Simulation summary

(110) L10 GaMn surface (P4/mmm) | r²SCAN+rVV10 | surface energy γ: 1.6 J/m^2